First-principles data

compound, space group, case, theory, remark, result, experiment
LaMnSiN, P4/nmm, -, HSE06, -, density of states within about 0.4 eV of the Fermi level 0.368 states/eV per atom; spin polarisation near the Fermi level -19.10 %; largest spin moment on one atom 3.467 μB, -
Zr5Sn3P, P63/mcm, "point defect Sb_Sn, site fraction 1/12", PET-OMat-S (machine-learned potential), -, substitution energy -0.29 eV, -
Ru2CoCu4Al, R3m, "Sn substituting for Al, 1 in 4", PBEsol, -, substitution energy 1.04 eV, -
Ga4PAs2Sb, Amm2, "point defect V_Ga^0 (next to 2 As, 1 P and 1 Sb), 32-atom simulation cell, with respect to the elemental phases", LDA, doubtful: it includes the strain energy of another functional's geometry, defect formation energy 2.47 eV, -
W2Fe3Si, P63/mmc, "(10-10) surface plane, 4.1 Å slab", PBEsol, -, density of states within about 0.2 eV of the Fermi level 1.242 states/eV per atom; spin polarisation near the Fermi level -20.53 %; largest spin moment on one atom 2.102 μB, -
TaPt, -, "film with its surfaces parallel to the (110) planes, film thickness ca. 9 Å, Miller–Bravais indices {11-22} in the hexagonal parent, Ni substitution at the outermost Pt positions", SOGGA, -, density of states within about 0.2 eV of the Fermi level 0.840 states/eV per atom, -
Sc7NiI12, R-3, "point defect I_Sc^0 (6-fold site), 40-atom simulation cell", r²SCAN+rVV10, -, net spin moment of the cell 2 μB; largest spin moment on one atom 0.111 μB, -
SiO2, P21/c, -, HSE06, -, theoretical widest gap near the Fermi level 7.584 eV; theoretical gap between filled and empty levels 7.584 eV, SiO2 (phase not stated): band gap = 9.0 eV (indirect)
LaRhNiSi2, P4/nmm, -, MACE-MPA-0 (machine-learned potential), -, shear modulus (Hill average) 56.70 GPa; Young's modulus (Hill average) 144.7 GPa; elastic constant C11 189.8 GPa; elastic constant C12 62.03 GPa; elastic constant C13 77.36 GPa; elastic constant C33 156.7 GPa, -
Ti3Rh2In3, P-62m, -, r2SCAN, -, density of states within about 0.4 eV of the Fermi level 0.585 states/eV per atom, -
Zn2PAt, I-42d, "(110) surface plane, 8.5 Å slab", mBEEF, -, ionization energy 6.05 eV, -
1T-VS2, P-3m1, "point defect Ti_V, site fraction 1/9", HSE06+D3(BJ), -, density of states within about 0.4 eV of the Fermi level 0.070 states/eV per atom; spin polarisation near the Fermi level 54.83 %; net spin moment of the cell 8.017 μB; largest spin moment on one atom 1.123 μB, -
HfSbS4, -, "point defect F_S (next to 2 Hf and 1 Sb) in a sheet, site fraction 1/24", r2SCAN, -, substitution energy -3.19 eV, -
CaPS3, P21/c, "point defect Ge_P, site fraction 1/8", HSE06, -, theoretical widest gap near the Fermi level 2.982 eV; theoretical gap between filled and empty levels 0.931 eV; net spin moment of the cell 1 μB; largest spin moment on one atom 0.108 μB, -
Zn8S3Se3Te2, P3m1, "point defect V_S^0 (site 2 of 3), 48-atom simulation cell, with respect to the elemental phases", PET-OMat-S (machine-learned potential), -, defect formation energy 3.58 eV, -
In4Al2N3AsP2, R3, -, PBEsol, -, energy of formation -0.10 eV/atom, -
GaSe, -, "point defect Te_Se (site 1 of 3) in a sheet, site fraction 1/18", PBEsol, -, ionization energy 5.47 eV, -
InSbS2, R-3m, -, AM05, -, theoretical band gap 0.00 eV, -
ZrTiPdIn, P4mm, -, r2SCAN, -, lattice constant a 3.054 Å; lattice constant c 7.991 Å, -
Mg14GaSn, P4/mmm, "point defect O_i^0, 32-atom simulation cell, with respect to the elemental phases", SevenNet-l3i5 (machine-learned potential), -, defect formation energy -4.37 eV, -
HgPo, P3121, -, r2SCAN, without LO-TO splitting, top optical phonon 147 cm-1, -
ZrTa2Al4, I4/mmm, -, EAM (force field), -, elastic constant C44 26.12 GPa; Poisson's ratio (Hill average) 0.410; longitudinal speed of sound in a polycrystal 4.527 km/s; transverse speed of sound in a polycrystal 1.764 km/s; elastic Debye temperature 225.9 K, -
Fe6Al2B, P-62m, "point defect Al_Fe^0 (13-fold site), 27-atom simulation cell", HSE06, -, density of states within about 0.4 eV of the Fermi level 0.293 states/eV per atom; spin polarisation near the Fermi level -48.99 %; net spin moment of the cell 42.96 μB; largest spin moment on one atom 2.877 μB, -
ScIn5CN5, P1, long dopant–dopant distance, r2SCAN, "doubtful: the moment doesn't fit the electron count, so bands are partly filled on this k-mesh", theoretical gap between filled and empty levels 0.000 eV, -